Calculated properties

When the reaction MoCl5 → MoCl4* + Cl* at a full inhibitor layer of bis(dimethylamino)dimethylsilane (bound by SiMe2(NMe2)2 + H* → SiC4H12N* + C2H7N; 1.7 per nm²) on amorphous HfO2 surface with an OH density of 6.7 nm⁻² (1.19 nm² supercell) is calculated with HSE06-D3(BJ)//r2SCAN+rVV10 (remark: not checked against measurements; a surface atom is drawn up, over an unknown barrier; one patch of a glass that a learned potential made), the energy of the adsorbed products relative to the separated reactants is -2.62 eV.
When *MoI4 + *SiH3 → *MoI3 + *SiH3I on Si-terminated Mo3Si(110) is calculated with rev-vdW-DF2 (remark: this method puts whole depositions too far uphill), the reaction energy with each species adsorbed separately is -0.64 eV.
When the reaction Al(C2H5)2* → Al(C2H5)* + C2H5* on Al/Ni-terminated NiAl(110) is calculated with r2SCAN+rVV10//rev-vdW-DF2 (remark: this method puts whole depositions too far uphill), the reaction energy with each species adsorbed separately is 0.33 eV.
When the reaction MoH2Cp2* + O* → MoH2(cyclo[CCHCHCHCH])(Cp)* + OH* on Mo(321) is calculated with optB88-vdW//rev-vdW-DF2 (remark: this method puts whole depositions too far uphill), the reaction energy with each species adsorbed separately is -0.50 eV.
When the reaction HBpin → C6H12BO2* + H* (by C-H scission; HBpin = pinacolborane) on clean Ru(0001) surface (1.01 nm² supercell) is calculated with optB88-vdW//r2SCAN+rVV10 (remark: not checked against measurements; other bonds change too), the reaction energy before product desorption, relative to the separated reactants, with the surface annealed is -1.70 eV.
We ran optB88-vdW//rev-vdW-DF2 on surface decomposition of AlI2* to AlI* + I* on the Al termination of θ-CuAl2(001) (remark: this method puts whole depositions too far uphill) and found that its reaction energy with each species adsorbed separately is 0.28 eV.
When SiH3SiH2SiH2* dissociation to SiH3SiH2* + SiH2* over the Ru/Si-terminated CsCl-type RuSi(110) slab is calculated with r2SCAN+rVV10//rev-vdW-DF2 (remark: not checked against measurements; an adsorbate has partly split; a bond is so stretched that an adsorbate may be little more than its pieces), the reaction energy with each species adsorbed separately is 0.18 eV.
We ran r2SCAN on r2SCAN+rVV10 geometries on the reaction Si-O + H2O → Si-OH + H-O of one molecule with one Si-O bond in amorphous carbon-doped silicon oxide (SiCOH) with a methyl/Si molar ratio of unity (represented by Si22C22O33H66) (at a typical Si–O–Si linkage of 168°, breaking bond 1.62 Å, target Si bonded to 3 O and 1 C, leaving O to 2 Si) (remark: the same calculation in r2SCAN+rVV10 missed its lab check on reaction energies; the glass is a bond-switching model) and found that its energy of the product minus that of the free molecule plus the empty glass is 0.00 eV.
When cyclo[C(O)CH2CHCHCHCHCH2CH]* + O* → cyclo[C(O)CH2CHCHCHCHCHCH]* + OH* on Cu(111) is calculated with rev-vdW-DF2 (remark: not checked against measurements), the reaction energy with each species adsorbed separately is -0.50 eV.
When CH2C(C)N(ads) → CH2CC(ads) + N(ads) on hexagonal MoSi2(10-11) (Si termination) is calculated with rev-vdW-DF2 (remark: not checked against measurements), the reaction energy with each species adsorbed separately is 0.79 eV.
We ran RPBE//rev-vdW-DF2 on the surface reaction NH3(ads) + Cl(ads) → NH2(ads) + HCl(ads) on Al/Sc-terminated Al3Sc(111) (remark: not checked against measurements) and found that its reaction energy with each species adsorbed separately is 1.39 eV.
When the dissociation step *CHOH → *CH + *OH on the (111) facet of Ir is calculated with r2SCAN+rVV10//rev-vdW-DF2 (remark: not checked against measurements), the reaction energy with each species adsorbed separately is -0.46 eV.
When H atom transfer from adsorbed SiH3F to the Si-terminated C54-TiSi2(111) surface, leaving SiH2F* is calculated with optB88-vdW//rev-vdW-DF2 (remark: not checked against measurements), the reaction energy with each species adsorbed separately is -0.25 eV.
We ran r2SCAN+rVV10//rev-vdW-DF2 on CH2* → CH* + H* on the Mo/N-terminated β-Mo2N(001) surface (remark: not checked against measurements) and found that its reaction energy with each species adsorbed separately is -0.54 eV.
When the etch step (*Si)2(*SiI)SiI → the surface without it + SiI2(g) (SiI2 leaving, with its neighbour's I; once the site has reacted with 1 I2) on p(2×2) asymmetric-dimer reconstruction of bare Si(100) (1.18 nm² surface cell) is calculated with rev-vdW-DF2//r2SCAN+rVV10 (remark: not checked against measurements; for the first to leave a perfect terrace; it's only for a move to another site), the ΔE_rxn (to adsorbed products) is 2.53 eV.
We ran optB88-vdW//rev-vdW-DF2 on the dissociation step *CH3N(C)CH2C(CH)O → *CH3N(C)CH2CO + *CH on the (111) facet of Ni (remark: not checked against measurements) and found that its reaction energy with each species adsorbed separately is 0.00 eV.
When the conversion of adsorbed CH3CH2C(O)CHCHC and adsorbed oxygen into adsorbed CH3CHC(O)CHCHC and adsorbed OH on Rh(211) is calculated with rev-vdW-DF2 (remark: not checked against measurements), the reaction energy with each species adsorbed separately is -0.29 eV.
When the reaction SiHF2* → SiF2* + H* on Ni/Si-terminated NiSi(010) (axes b < a < c) is calculated with r2SCAN+rVV10//rev-vdW-DF2 (remark: not checked against measurements), the reaction energy with each species adsorbed separately is -0.54 eV.
When the reaction Ir(cod)* → Ir* + cod* on Al/Ir-terminated IrAl(110) (cod: 1,5-cyclooctadiene) is calculated with RPBE//rev-vdW-DF2 (remark: this method puts whole depositions too far uphill), the reaction energy with each species adsorbed separately is 1.78 eV.
When the reaction O-H* + SiMe3(NMe2) → O-SiMe3* + HNMe2 (SiMe3(NMe2) = (dimethylamino)trimethylsilane) on hydroxylated monoclinic ZrO2(-111), with 4.5 bridging OH per nm² (1.33 nm² cell) is calculated with r2SCAN+rVV10 (remark: not checked against measurements), the energy of the adsorbed products relative to the separated reactants is -1.48 eV, the overall energy change of reaction from isolated reactants to isolated products is -1.01 eV and the by-product desorption energy is 0.47 eV.
We ran r2SCAN+rVV10 on the reaction WF6 → WF5* + F* at a full inhibitor layer of bis(dimethylamino)dimethylsilane (bound by SiMe2(NMe2)2 + H* → SiC4H12N* + C2H7N; 2.1 per nm²) on amorphous SiO2 surface with an OH density of 4.1 nm⁻² (1.45 nm² supercell) (remark: not checked against measurements; a product has no bond to the surface, and might desorb; a surface atom is drawn up, over an unknown barrier; one patch of a glass that a learned potential made; the slab has a lower form) and found that its energy of the adsorbed products relative to the separated reactants is -0.70 eV.
When the reaction F* + MoCl5 → Cl* + MoFCl4 on amorphous Si3N4 slab terminated by F (4.3 per nm²) and NH (4.3 per nm²) (1.16 nm² supercell) is calculated with optB88-vdW//r2SCAN+rVV10 (remark: not checked against measurements; its edge-sharing tetrahedra may be unusually reactive; one patch of a glass that a learned potential made; the slab has a lower form), the energy of the adsorbed products relative to the separated reactants is -0.20 eV, the overall energy change of reaction from isolated reactants to isolated products is 0.46 eV and the by-product desorption energy is 0.66 eV.
When the reaction [C6H6N]* + TiCl4 → Cl* + [C6H6N]TiCl3 at a full inhibitor layer of aniline (bound by aniline + OH* → C6H6N* + H2O; 2.7 per nm²) on amorphous TiO2 with 4.1 OH per nm² (1.46 nm² cell) is calculated with HSE06-D3(BJ)//r2SCAN+rVV10 (remark: not checked against measurements; in the adsorbed product the ligand only bridges to the surface; one patch of a glass that a learned potential made), the energy of the adsorbed products relative to the separated reactants is -1.31 eV.
When the reaction Ti(NH3)CpCl3* → Ti(NH3)CpCl2* + Cl* on N/Ti-terminated TiN(100) is calculated with RPBE//rev-vdW-DF2 (remark: this method puts whole depositions too far uphill), the reaction energy with each species adsorbed separately is 0.48 eV.